{"compound": "NbTiN2", "space_group": "P4/mmm", "method": "DFT (PBEsol)", "elastic constant C13 [GPa]": 135.5, "elastic constant C33 [GPa]": 703.8, "elastic constant C44 [GPa]": 129.5, "isotropic Poisson ratio (VRH)": 0.269, "speed of sound (longitudinal, polycrystalline) [km/s]": 8.836, "polycrystalline transverse sound velocity [km/s]": 4.971}